First-principles data

With r2SCAN, we obtain for LaMgCdGe2 in I-4m2 a Ge–Ge nearest-neighbor distance of 2.56 Å, a first-neighbor distance r(Cd–Ge) of 2.77 Å, a first-neighbor distance r(Mg–Ge) of 2.77 Å and a first-neighbor distance r(La–Ge) of 3.32 Å.
Calculations on Mg2Ir in I4/mcm with r2SCAN yield a first-neighbor distance r(Mg–Ir) of 2.68 Å.
With r2SCAN, we obtain for Ga3Zn4La2Si in #115 a first-neighbor distance r(Zn–Ga) of 2.47 Å, a first-neighbor distance r(Zn–Si) of 2.54 Å and a first-neighbor distance r(La–Zn) of 3.29 Å.
With r2SCAN, we obtain for CoNiAs in P4/nmm a first-neighbor distance r(Ni–As) of 2.27 Å and a first-neighbor distance r(Co–As) of 2.31 Å.
With r2SCAN, we obtain for Gd2AuGe in Amm2 a first-neighbor distance r(Au–Ge) of 2.83 Å, a first-neighbor distance r(Gd–Ge) of 3.03 Å and a first-neighbor distance r(Gd–Au) of 3.04 Å.
Calculations on InMn2TlCl6 in #15 with r²SCAN+U+rVV10 yield a first-neighbor distance r(Mn–Cl) of 2.33 Å, a first-neighbor distance r(In–Cl) of 3.01 Å and a first-neighbor distance r(Tl–Cl) of 3.16 Å.
With r²SCAN+rVV10, we obtain for PdCuAg2Cl6 in #1 a first-neighbor distance r(Cu–Cl) of 2.23 Å, a first-neighbor distance r(Pd–Cl) of 2.30 Å and a first-neighbor distance r(Ag–Cl) of 2.55 Å.
With r²SCAN+rVV10, we obtain for ZrMgSb2 in #44 a first-neighbor distance r(Mg–Sb) of 2.91 Å and a first-neighbor distance r(Zr–Sb) of 2.91 Å.
With r²SCAN+rVV10, we obtain for Cs6H3Br2Cl in #12 a first-neighbor distance r(Cs–H) of 3.18 Å, a first-neighbor distance r(Cs–Cl) of 3.46 Å and a first-neighbor distance r(Cs–Br) of 3.53 Å.
Calculations on AlBaRbH6 in #216 with r2SCAN yield a first-neighbor distance r(Al–H) of 1.75 Å, a first-neighbor distance r(Ba–H) of 2.85 Å and a first-neighbor distance r(Rb–H) of 2.85 Å.
Calculations on PaCd3Na4O8 in #166 with r2SCAN yield a first-neighbor distance r(Pa–O) of 2.20 Å, a first-neighbor distance r(Cd–O) of 2.24 Å and a first-neighbor distance r(Na–O) of 2.39 Å.
With r2SCAN, we obtain for LaNiPdGa2 in P4/nmm a first-neighbor distance r(Ni–Ga) of 2.39 Å, a first-neighbor distance r(Pd–Ga) of 2.55 Å and a first-neighbor distance r(La–Ga) of 3.22 Å.